Calculated properties

Crystal & Space group & Theory & Result \\
\hline
PtLa$_2$S & R$\bar{3}$m & r2SCAN+rVV10 & d$_{NN}$(La–Pt) 2.96 Å; d$_{NN}$(La–S) 3.04 Å \\
HfCoIn5 & P4/mmm & DFT-r2SCAN & d$_{NN}$(Co–In) 2.66 Å; smallest indium–indium separation d$_{min}$ 2.89 Å; d$_{NN}$(Hf–In) 3.12 Å \\